Computed values

crystal, space group, system, method, remark, result
Ge2Si3, C2/c, "(100) surface, 8.7 Å film, hydrogen-capped", r2SCAN, -, ionization potential 5.2 eV
Ti4NbN5, Fmmm, -, PET-OMAD-S (machine-learned potential), -, volume 10 Å³ per atom
BaPtTe, P6_3/mmc, "Cu_Pt center, 1 in 8", LDA, -, computed gap between filled and empty levels 0.000 eV
Ti2Al, P-62m, -, HSE06, doubtful: it includes the strain energy of another functional's geometry, energy of formation -0.3 eV per atom
Sr4Mg2Bi3P, Cm, -, r2SCAN, -, mean electron mass 0.14 electron masses
SrSb2, P2_1/m, "(1 1 0) slab, 9.5 Å film", PBEsol, -, work function 4.1 eV
Ti4Ru5Sn, P4/mmm, "(1 1 0) slab, 4.3 Å film", HSE06, -, density of states within about 0.2 eV of the Fermi level 0.591 states/eV per atom
ZrS2I2, P-1, "ultrathin sheet, 3 layers", PET-OMAD-S+D3(BJ) (machine-learned potential), -, cleavage energy 0.5 J/m²